Computed values

We ran PET-MAD-S 1.6 (machine-learned potential) on a neutral C vacancy (Vac_C) (next to 2 V and 4 Zr) in VZrC2 [P4/mmm, no. 123] (in-plane strain: +1.5% biaxial, plane: (001), cell size: 32 atoms, μ_i = μ_i(pure element)) and found that its formation energy is 0.68 eV.
When the (11-20) surface of YScAlN3 [P3m1] (6.4 Å film) is calculated with r2SCAN (remark: doubtful: it includes the strain energy of another functional's geometry), the surface energy is 2.00 J/m2.
We ran PBE on a neutral Si vacancy (VSi) (next to 3 Ge and 1 Sn) in Sn3Ge3Si4 [Cm, no. 8] (vs. pure elements, 30 atoms/cell) (remark: doubtful) and found that its formation energy is 1.89 eV.
We ran PBE on a neutral N vacancy (VN) in GaInNAs [R3m, no. 160] (biaxially strained by -1% in the (0001) plane (ordered-cell indices), supercell of 28 atoms, chemical potentials of the pure elements) and found that its formation energy is 1.03 eV.
We ran SevenNet-0+D3(BJ) (machine-learned potential) on a neutral Mg vacancy in Mg3ZnO4 [Pm-3m] (32-atom cell, from the pure elements) and found that its formation energy is 7.66 eV.
We ran r2SCAN+D3(BJ)-ATM on SnTiGeSiO8 [P1, no. 1] and found that its computed band gap is 3.98 eV.
When RuNbO4 [Cmmm] is calculated with MACE-MPA-0 (machine-learned potential), the volume is 11.7 Å³/atom.
When Cl substituting for Br in RbSn2AsBr2 [P-6m2] (1 in 8) is calculated with r2SCAN, the computed gap between filled and empty levels is 0.194 eV.
When ZnCdCaSb2 [P3m1, no. 156] is calculated with PBEsol, the lattice constant a is 4.534 Å, the lattice constant c is 7.443 Å, the density is 5.782 g/cm³, the mean distance to the nearest neighbour is 2.857 Å and the shortest distance between two atoms is 2.765 Å.
We ran rev-vdW-DF2 on VScAs2Br2 [Pm, no. 6] (remark: doubtful) and found that its hole mass (harmonic mean over directions) is 2.822 m_e.
When I on the S site (IS) (next to 3 Pt) in PtSnS4 [P-3m1, no. 164] (1 of 16 replaced) is calculated with LDA (remark: doubtful), the net spin moment of the cell is 0.002 μB and the largest spin moment on one atom is 0.000 μB.
When AuScGe [P4/nmm, no. 129] is calculated with PBE, the computed band gap is 0.00 eV.
When a (11-20) film of CdZn (about 9 Å thick) is calculated with PBE, the work function is 3.97 eV.
When Sn on the Ti site (SnTi) in MoTiN2 [P-6m2, no. 187] (1 of 9 replaced) is calculated with PBEsol, the substitution energy is 5.65 eV.
We ran PET-OMat-S (machine-learned potential) on WVN2 [Imm2, no. 44] and found that its lowest optical phonon at the zone centre (negative if imaginary) is 253.4 cm⁻¹.
When GaSc3N4 [Pm-3m, no. 221] is calculated with PET-OMAD-S (machine-learned potential), the volume is 10.8 Å³/atom.
When a sheet of Ge2MoCrTe6 [R3] (1 layer) is calculated with PBE+D3(BJ), the electron affinity is 4.82 eV.
We ran SevenNet-0 (machine-learned potential) on an isolated sheet of V2TaS6 (remark: doubtful: the cell and its end members may not have kept one structure) and found that its energy of mixing from TaS2 and VS2 as such sheets is -16.30 meV/atom.
We ran LDA on rock-salt magnesium selenide and found that its hole mass (harmonic mean over directions) is 0.341 m_e, its shear modulus (Hill average) is 47.42 GPa, its Young's modulus (Hill average) is 115.9 GPa, its elastic constant C11 is 136.3 GPa, its elastic constant C12 is 36.13 GPa and its elastic constant C44 is 45.74 GPa.
When ringwoodite (magnesium orthosilicate) is calculated with MACE-MPA-0 (machine-learned potential), the longitudinal speed of sound in a polycrystal is 9.471 km/s, the transverse speed of sound in a polycrystal is 5.650 km/s and the elastic Debye temperature is 871.1 K. In experiments on it, the longitudinal speed of sound is 9.81 km/s (spinel, 298 K, isotropic average from elastic moduli), the transverse speed of sound is 5.78 km/s (ringwoodite, 298 K, isotropic aggregate) and the Debye temperature is 904 K (spinel, from elastic constants, from room-temperature mean sound velocity).
When a neutral Co vacancy (VCo) in full-Heusler FeCo2Si (simulation box of 32 atoms) is calculated with PBE (remark: doubtful), the density of states within about 0.4 eV of the Fermi level is 0.665 states/eV per atom and the spin polarisation near the Fermi level is -40.30 %.
When a Rb2ClI(110) slab [P4/mmm, no. 123] (14.6 Å thick layer) is calculated with r2SCAN, the ionization potential is 5.38 eV.
When a neutral O vacancy (VO) in calcite calcium carbonate (simulation box of 40 atoms) is calculated with r2SCAN, the computed widest gap near the Fermi level is 3.709 eV and the computed gap between filled and empty levels is 3.709 eV.
We ran LDA on the (001) surface of BaCO3 [Pnma] (8.9 Å film) and found that its mean distance to the nearest neighbour is 1.552 Å, its distance between the film's outermost nuclei is 7.231 Å and its shortest distance between two atoms is 1.273 Å.